Compound	Case	Method	Remark	Result
amorphous SiO<sub>2</sub> with 4.1 OH groups/nm²	C atom (in C5H13O2Si; bonded to 3 H and C) of the adsorbed product of the step O-H* + Si(nPr)(OMe)3 → O-Si(nPr)(OMe)2* + MeOH, at a coverage of 0.69/nm²	r2SCAN ΔSCF on r2SCAN+rVV10 geometries	not checked against measurements; one small patch, and a learned potential made the glass; the surface is metastable, as it has a lower form; the product may have lower forms	core-level C 1s binding-energy shift (relative to C bonded to 3 H and C in gaseous Si(nPr)(OMe)3) 0.27 eV; initial-state part of the C 1s shift (relative to C bonded to 3 H and C in gaseous Si(nPr)(OMe)3) 0.69 eV; final-state (screening) part of the C 1s shift (relative to C bonded to 3 H and C in gaseous Si(nPr)(OMe)3) -0.42 eV
AlMe2Cl adsorbed on the bare NiAl(110) surface	molecularly adsorbed at 1.08 per nm²	r2SCAN+rVV10	this method missed its lab check; counts from the monomer, though the vapour can be largely dimers	adsorption energy E<sub>ads</sub> (negative = exothermic) -1.27 eV
trivalent silicon defect bonded to three carbon atoms near the interface of SiO<sub>2</sub> on the polar faces of 4H-SiC	0.8 Å into the 4H-SiC from interface 1, the Si face, (0001), of 4H-SiC against SiO2, total charge +1, reaction: Si-H + H on an anion → bare Si + H2	r²SCAN	one path at one site in one model; the H2 is bound to the site; the same calculation in HSE06 missed its lab check	E<sub>TS</sub> − E<sub>IS</sub> 0.80 eV; reverse barrier 0.30 eV; ΔE = E<sub>final</sub> − E<sub>initial</sub> 0.50 eV
N occupying the oxygen site in amorphous 2:1:3 In-Ga-Zn oxide	oxygen site, original nearest neighbors: Ga 1.89 Å, In 2.09 Å, In 2.19 Å	HSE06 (relaxed in HSE06)	a learned potential made the glass; not checked against measurements, and a related check on crystals missed; one site in one model; may include the glass's own relaxation	E<sub>CBM</sub> - E(+/0) 0.33 eV; E<sub>CBM</sub> - E(0/−) 0.35 eV; E(+/−) - E<sub>VBM</sub> 1.84 eV; E(+/0) - E<sub>VBM</sub> 1.85 eV; E(0/−) - E<sub>VBM</sub> 1.83 eV
the reaction Ru(dmbd)* + O* → Ru(CH3C(CH)C(CH2)CH3)* + OH* on Ru(10-15)	dmbd: 2,3-dimethylbutadiene	rev-vdW-DF2	this method puts whole depositions too far uphill	reaction energy with each species adsorbed separately 0.27 eV
amorphous In2O3	O atom (bonded to 3 In; 3.04 Å from the defect) at interstitial H (charge -1; as a hydroxyl; nearest metals In at 2.6 Å, In at 2.7 Å, In at 3.0 Å, In at 3.2 Å and In at 3.2 Å)	LAK on r2SCAN geometries	such values missed their lab check; a learned potential made the glass; it may ionize in a larger cell; metals trap two of the electrons, and in HSE06 such forms are almost never as stable as charge +1; includes a lasting rearrangement of the glass	C_Q(¹⁷O) 3.68 MHz
Al(CH2CHCH2)(N(CH3)2)2 adsorbed on Al/Ir-terminated IrAl(110)	-	RPBE//rev-vdW-DF2	the same calculation in rev-vdW-DF2 missed its lab check on binding energies	ΔG<sub>ads</sub> (harmonic approximation, 200 °C, 10 Pa) 0.32 eV; ΔG<sub>ads</sub> (harmonic approximation, 300 °C, 10 Pa) 0.68 eV; ΔG<sub>ads</sub> (harmonic approximation, 400 °C, 10 Pa) 1.04 eV
amorphous phase of In-Ga-Zn-O with 1:3:2 cation stoichiometry	O atom (neighbours Ga at 1.83 Å (which has 4 O), Ga at 1.84 Å (5 O), Zn at 1.98 Å (4 O); 3.17 Å from the defect) at an O vacancy holding one H (charge +1; as H on metal; the missing O was bonded to 1 In and 2 Ga; nearest metals Ga at 1.8 Å, In at 2.1 Å, Ga at 2.8 Å, Ga at 3.2 Å and Ga at 3.2 Å)	HSE06 ΔSCF on r2SCAN geometries	not checked against measurements; a learned potential made the glass; without the cell's charged background, about 0.2 eV higher per unit of positive charge	XPS chemical shift ΔE<sub>b</sub> of the O 1s level relative to its mean in the defect-free film 0.26 eV